Relaxed structures from a DFT study of Re on Si's site in SiC (P63mc); 4H polytype, on the hexagonal site of Si

They can include metastable forms, forms that only their symmetry keeps from distorting, and reference structures, such as a clean host or a free molecule. Many lattices were held, and may come from another functional. Learned potentials proposed many of the starting structures, and made any amorphous part.

A supercell with the defect (80 C, 1 Re and 79 Si atoms, net moment 1 μB), relaxed in HSE06:
160
Lattice="-6.1558 10.6622 0 7.6948 -2.6655 -10.0772 -12.3116 -5.3311 0" pbc="T T T"
Si 4.616 -2.669 -10.075
Si 3.078 -0.002 -10.075
Si 6.155 -0.003 -10.075
Si 1.537 2.665 -10.075
Si 4.617 2.665 -10.075
C -6.157 -5.331 -8.186
C -3.082 -5.328 -8.188
C -7.691 -2.666 -8.185
C -4.618 -2.669 -8.186
C -1.542 -2.666 -8.188
C 1.525 -2.651 -8.19
C 4.619 -2.664 -8.184
C -9.205 0.004 -8.189
C -6.146 0 -8.187
C -3.08 -0.013 -8.191
C 0.007 -0.018 -8.191
C 3.079 -0.001 -8.185
C -1.529 2.57 -8.23
C -10.759 2.679 -8.19
C -7.692 2.668 -8.188
C -4.616 2.665 -8.188
C 1.545 2.663 -8.183
C -6.179 5.336 -8.189
C -3.165 5.383 -8.214
C 0.097 5.377 -8.24
Si -4.616 -6.214 -7.558
Si -6.156 -3.556 -7.557
Si -3.08 -3.554 -7.558
Si -0.007 -3.551 -7.557
Si -7.681 -0.889 -7.558
Si -4.617 -0.895 -7.558
Si -1.538 -0.893 -7.558
Si 1.539 -0.888 -7.555
Si 4.617 -0.887 -7.556
Si 0.019 1.748 -7.552
Si -9.227 1.779 -7.557
Si -6.155 1.775 -7.559
Si -3.089 1.757 -7.56
Si 3.082 1.775 -7.556
Si -7.706 4.444 -7.558
Si -4.653 4.443 -7.559
Si 1.578 4.442 -7.554
Si -3.095 7.139 -7.554
Si 0.016 7.13 -7.56
Re -1.528 4.445 -7.539
C -7.699 -6.22 -5.661
C -9.237 -3.553 -5.661
C -6.159 -3.556 -5.662
C -3.081 -3.554 -5.663
C -10.776 -0.885 -5.66
C -7.695 -0.889 -5.662
C -4.619 -0.89 -5.663
C -1.541 -0.888 -5.662
C 1.535 -0.886 -5.66
C -12.313 1.777 -5.664
C -9.234 1.777 -5.663
C -6.157 1.777 -5.664
C -3.082 1.773 -5.663
C -0.007 1.778 -5.657
C -10.776 4.442 -5.663
C -7.701 4.442 -5.663
C -4.627 4.445 -5.661
C -6.16 7.109 -5.662
C -3.086 7.112 -5.658
C -1.555 4.443 -5.526
Si -6.159 -5.332 -5.04
Si -7.697 -2.665 -5.041
Si -4.619 -2.666 -5.041
Si -1.541 -2.664 -5.041
Si -12.309 0.01 -5.018
Si -9.233 0.002 -5.038
Si -6.155 0.001 -5.041
Si -3.08 -0.002 -5.039
Si -0.003 0.003 -5.039
Si 3.076 0.001 -5.039
Si -10.773 2.666 -5.041
Si -7.694 2.666 -5.042
Si -4.619 2.668 -5.039
Si -1.551 2.654 -5.012
Si 1.535 2.668 -5.038
Si -9.237 5.332 -5.041
Si -6.162 5.333 -5.04
Si -3.101 5.34 -5.007
Si -4.62 8 -5.039
Si -1.542 7.996 -5.039
C -7.697 -2.667 -3.152
C -4.619 -2.666 -3.151
C -6.154 0.001 -3.152
C 0 0.002 -3.15
C -10.773 2.663 -3.152
C -7.692 2.664 -3.154
C -12.313 5.329 -3.151
C -9.235 5.329 -3.152
C -7.694 7.998 -3.15
C -4.615 7.995 -3.15
C -9.234 -5.331 -3.149
C -10.774 -2.665 -3.149
C -12.302 0.004 -3.129
C -9.232 0 -3.149
C -3.078 -0.001 -3.149
C -13.849 2.664 -3.149
C -4.616 2.665 -3.148
C -1.54 2.653 -3.126
C -6.157 5.331 -3.15
C -3.087 5.336 -3.125
Si -10.771 -4.441 -2.52
Si -7.694 -4.442 -2.52
Si -12.311 -1.778 -2.513
Si -9.234 -1.776 -2.52
Si -6.159 -1.775 -2.527
Si -3.079 -1.777 -2.524
Si -13.848 0.889 -2.513
Si -10.767 0.889 -2.511
Si -7.692 0.888 -2.522
Si -4.616 0.888 -2.519
Si -1.538 0.881 -2.509
Si -9.232 3.548 -2.531
Si -15.387 3.554 -2.52
Si -12.309 3.553 -2.52
Si -6.155 3.554 -2.52
Si -3.078 3.552 -2.512
Si -10.775 6.218 -2.525
Si -7.694 6.218 -2.526
Si -4.623 6.224 -2.509
Si -6.148 8.889 -2.529
C -10.768 -4.44 -0.624
C -12.312 -1.779 -0.618
C -9.236 -1.776 -0.625
C -6.165 -1.772 -0.635
C -13.849 0.889 -0.618
C -10.769 0.887 -0.618
C -7.694 0.887 -0.626
C -4.615 0.887 -0.621
C -1.538 0.883 -0.614
C -9.23 3.538 -0.642
C -15.382 3.555 -0.624
C -12.307 3.554 -0.623
C -6.154 3.554 -0.622
C -3.078 3.553 -0.617
C -13.848 6.221 -0.623
C -10.773 6.219 -0.628
C -7.693 6.217 -0.631
C -4.618 6.221 -0.614
C -9.234 8.885 -0.628
C -6.136 8.894 -0.643
Si -12.306 -5.33 -0.002
Si -10.774 -2.665 0
Si -7.7 -2.665 -0.003
Si -12.311 -0.002 0.001
Si -9.233 -0.001 0
Si -6.158 0.001 -0.003
Si -16.921 2.667 -0.002
Si -13.846 2.665 0
Si -10.771 2.661 -0.003
Si -7.693 2.661 -0.005
Si -15.387 5.332 -0.002
Si -12.31 5.331 -0.001
Si -9.236 5.312 -0.034
Si -10.785 8 -0.023
Si -7.675 8.007 -0.039
